Computed values

Compound & Space group & System & Method & Remark & Result \\
\hline
B3Ru2 & P63/mmc & +2.25% shear strain between [11-20] and [0001] & PET-OMat-S (machine-learned potential) & - & elastic strain energy 2.935 meV/atom; stress in shear 4.360 GPa \\
Ag4AlAu4 & Cm & -1% biaxial strain in the (001) plane & EAM (force field) & - & elastic strain energy 1.002 meV/atom; direction-averaged in-plane stress σip (positive for tension) -0.979 GPa \\
BiIn2Ni3 & P6/mmm & +1.5% biaxial strain in the (0001) plane & MACE-MPA-0 (machine-learned potential) & - & elastic strain energy 3.882 meV/atom; direction-averaged in-plane stress σip (positive for tension) 2.200 GPa \\
TiZr3S4Se4 & P3m1 & +1% uniaxial strain along [1-100] & rev-vdW-DF2 & - & elastic strain energy 0.760 meV/atom; uniaxial stress (tension positive) 1.146 GPa \\
pyrochlore La2O7Sn2 & - & +3% uniaxial strain along [110] & PET-OMAD-S (machine-learned potential) & - & elastic strain energy 6.338 meV/atom; uniaxial stress (tension positive) 4.750 GPa \\
CdGeMg2S4 & Cm & +3% biaxial strain in the (001) plane & rev-vdW-DF2 & - & elastic strain energy 14.28 meV/atom; direction-averaged in-plane stress σip (positive for tension) 3.810 GPa \\
Ag2As2BaCa & P-3m1 & +1.5% uniaxial strain along [11-20], other dimensions held & r²SCAN & - & elastic strain energy 2.073 meV/atom; uniaxial stress (tension positive) 1.851 GPa \\
FePd7 & Fm-3m & +2.25% biaxial strain in the (110) plane, other dimensions held & SevenNet-0 (machine-learned potential) & - & elastic strain energy 16.81 meV/atom; direction-averaged in-plane stress σip (positive for tension) 7.501 GPa \\
Ge3Se2SnTe2 & R3m & -2.25% uniaxial strain along [1-100], other dimensions held & rev-vdW-DF2 & - & elastic strain energy 4.170 meV/atom; uniaxial stress (tension positive) -2.211 GPa \\
413 MAX phase AlN3Ti4 & - & +3% biaxial strain in the (10-10) plane, other dimensions held & GFN1-xTB (tight binding) & - & elastic strain energy 21.97 meV/atom; direction-averaged in-plane stress σip (positive for tension) 10.51 GPa \\
C10H24P2O4 & C2/m & +2% uniaxial strain along [001] & r2SCAN+D3(BJ) & - & elastic strain energy 0.060 meV/atom; uniaxial stress (tension positive) -0.074 GPa \\
CdO3Si & P21/c & +1% uniaxial strain along [010] & PET-OMat-S+D3(BJ) (machine-learned potential) & - & elastic strain energy 0.618 meV/atom; uniaxial stress (tension positive) 1.537 GPa \\
HfS2Te2Zr & - & two-dimensional (2D) nanosheet, +1% uniaxial strain in its plane, at right angles to a shortest lattice vector & CHGNet 0.3.0 (machine-learned potential) & - & elastic strain energy 0.248 meV/atom; 2D uniaxial stress σ (positive in tension) 0.193 N/m \\
Bi2Ca5O2 & P4/mmm & +1.2% biaxial strain in the (001) plane & PBEsol+D3 & - & elastic strain energy 2.881 meV/atom; direction-averaged in-plane stress σip (positive for tension) 1.623 GPa \\
tetragonal SrTiO3 & I4/mcm & -3% biaxial strain in the (001) plane & rigid-ion Morse (force field) & doubtful & elastic strain energy 19.25 meV/atom; direction-averaged in-plane stress σip (positive for tension) -8.965 GPa \\
LaN2Zr & R-3m & +2.25% biaxial strain in the (0001) plane, other dimensions held & PET-MAD-S 1.6 (machine-learned potential) & - & elastic strain energy 16.00 meV/atom; direction-averaged in-plane stress σip (positive for tension) 7.483 GPa \\
Cr4TaW4 & I4/mmm & -1% biaxial strain in the (001) plane & MACE-MPA-0 (machine-learned potential) & - & elastic strain energy 4.668 meV/atom; direction-averaged in-plane stress σip (positive for tension) -5.231 GPa \\
beta-SSn & - & +3% biaxial strain in the (001) plane & PBEsol & - & elastic strain energy 8.480 meV/atom; direction-averaged in-plane stress σip (positive for tension) 1.883 GPa \\
In4Ga2P5As & P3m1 & +1.5% uniaxial strain along [1-100] & PBEsol & - & elastic strain energy 1.516 meV/atom; uniaxial stress (tension positive) 1.381 GPa \\
Ni7Mg & Fm-3m & -0.5% biaxial strain in the (001) plane & PET-OMat-S (machine-learned potential) & - & elastic strain energy 0.353 meV/atom; direction-averaged in-plane stress σip (positive for tension) -1.019 GPa \\
La8As4Sb3P & I4/mmm & +4.5% uniaxial strain along [001], other dimensions held & r²SCAN & - & elastic strain energy 24.15 meV/atom; uniaxial stress (tension positive) 4.992 GPa \\
W3Au & Pm-3n & +1.6% uniaxial strain along [111], other dimensions held & r2SCAN+SOC & - & elastic strain energy 4.111 meV/atom; uniaxial stress (tension positive) 4.982 GPa \\
MgMnSe2 & P-4m2 & +2% biaxial strain in the (001) plane, other dimensions held & PET-OMat-S (machine-learned potential) & - & elastic strain energy 6.222 meV/atom; direction-averaged in-plane stress σip (positive for tension) 1.850 GPa \\
Ti2Ta5 & R-3m & +2% uniaxial strain along [11-20] & PET-MAD-S 1.6 (machine-learned potential) & - & elastic strain energy 1.471 meV/atom; uniaxial stress (tension positive) 1.341 GPa \\